Calculations on Sn_P (site 2 of 4) in AlGa6P4As3 (space group Imm2) (1-in-8 replacement) with PET-OMat-S (machine-learned potential) yield a substitution energy E_sub of 1.7 eV.

Calculations on Pt8W3Mo (space group Immm) with PET-OMat-S (machine-learned potential) yield an E_form of -0.2 eV/atom.

With HSE06, we obtain for neutral Ti_Al in AlMoTi2C2 (space group P6_3mc) (48-atom simulation cell, with respect to the elemental phases) (remark: doubtful: it includes the strain energy of another functional's geometry) a formation enthalpy of 0.9 eV.

With HSE06, we obtain for Fe2Nb2Y (space group I4/mmm) an electronic DOS in a window of about ±0.4 eV centered on the Fermi energy of 0.498 states/eV per atom.

Calculations on TlRbO (010) (space group C2/m) (d_slab = 11.0 Å) with HSE06 yield an E_surf of 0.2 J/m^2.

Calculations on Rb2TeBrCl3I2 (space group Cm) with HSE06 yield a harmonic average of the effective mass of holes over crystal directions of 1.468 m_e and a mixing energy relative to Rb2TeBr4I2 and Rb2TeCl4I2 in the I4/m structure of 1.341 meV atom⁻¹.

With PET-OMAD-S (machine-learned potential), we obtain for neutral Hf_Mo in MoHf5N6 (space group P-6m2) (48-atom simulation cell, with respect to the elemental phases) a formation enthalpy of -3.9 eV.

With EAM (force field), we obtain for Cu3Ni7 (space group C2/m) a bulk elastic modulus of 165 GPa.

With r²SCAN-L, we obtain for neutral Cu_i in MoTiW2Te8 (space group Pmm2) (24-atom simulation cell, with respect to the elemental phases) (remark: doubtful: it includes the strain energy of another functional's geometry) a formation enthalpy of 1.3 eV.

Calculations on Al5B2N7 (space group R3m) with PET-OMat-S (machine-learned potential) yield a C44 of 106.7 GPa, a ν_H of 0.296 and a Vickers hardness (empirical model) of 15.36 GPa.

With PBEsol, we obtain for Hf substituting for Sc in ScIrAu2 (space group P4/mmm) (1 in 8) a substitution energy E_sub of 0.4 eV.

With BEEF-vdW, we obtain for Ba substituting for Sr (8-fold site) in Sr6Zn5Al (space group Cmmm) (16.7% Ba) an electronic DOS in a window of about ±0.4 eV centered on the Fermi energy of 0.740 states/eV per atom.

Calculations on Al4Fe3 (100) (space group I4/mmm) (d_slab = 5.9 Å) with MEAM (force field) yield an E_surf of 1.7 J/m^2.

Calculations on the (11-20) surface of MgLaCuP2 (space group P3m1) (4.1 Å film) with PBEsol yield an ionization potential of 3.7 eV.

With r²SCAN, we obtain for the (100) surface of Pt4Cu3 (space group I4/mmm) (6.8 Å film) an electronic DOS in a window of about ±0.2 eV centered on the Fermi energy of 0.745 states/eV per atom.

With PBEsol, we obtain for a neutral Ge vacancy (8-fold site) in Ru3PtNi3Ge4 (space group P3m1) (33-atom cell) an electronic DOS in a window of about ±0.4 eV centered on the Fermi energy of 0.783 states/eV per atom.